Calculated properties

Within r2SCAN+rVV10, a neutral Si atom on Ga's site in clean GaAs(110) (1.35 nm² cell) is found to have a Bader charge of the Si atom (in the top atomic layer) of 0.82 e, a Bader charge of the Si atom (in the second atomic layer) of 1.17 e, a Bader charge of the Si atom (in the third atomic layer) of 1.16 e, a Bader charge of the Si atom (in the fourth atomic layer) of 1.21 e and a Bader charge of the Si atom (in the sixth atomic layer) of 1.17 e.
A top Si atom (originally bonded to 3 O and 1 F) carrying 1 OH (the surface has 1 F fewer) on α-cristobalite SiO2(101) with 4.9 F atoms per nm² (surface area of 1.63 nm² per cell) was studied in r2SCAN+rVV10, where its atomic charge of Si from Bader analysis equals 3.36 e, its total ligand charge from Bader analysis equals -0.81 e, its outward displacement of the Si atom equals 0.04 Å, its smallest bond length linking the silicon atom to the surface equals 1.61 Å and its residual coordination number of the Si atom to the surface equals 3.
A Si_Ga center in IGZO (space group R3m) was studied in r2SCAN meta-GGA, where its silicon Bader net charge at a total defect charge of +1 equals 3.31 e.